At the PBEsol on HSE06 geometries level, As on the Zr site (As$_{\mathrm{Zr}}$) in m-zirconia (charge 0, spin 1/2, about C1 symmetry, nucleus: Zr with 7 O at 2.04 to 2.27 Å, 3.68 Å from the atom with the most spin) (remark: this charge is never the stable one; the isotropic part is numerically unsure by about 3 MHz; the isotropic part lacks core polarization) shows an isotropic hyperfine parameter a for zirconium-91 of -5.68 MHz.
According to PBEsol on HSE06 geometries, Cu on the Hf site (Cu$_{\mathrm{Hf}}$) in ordered Hf$_{0.5}$Zr$_{0.5}$O$_{2}$ (Pc) (polar orthorhombic phase, Hf and Zr in alternate (001) planes, charge 0, spin 3/2, about C1 symmetry, nucleus: Zr with 7 O at 2.03 to 2.29 Å, 3.62 Å from the atom with the most spin) (remark: hardly checked against measurements for such a metal; a lower, rearranged state exists; the isotropic part is numerically unsure by about 3 MHz; the isotropic part lacks core polarization) has an isotropic hyperfine parameter a for zirconium-91 of -3.62 MHz.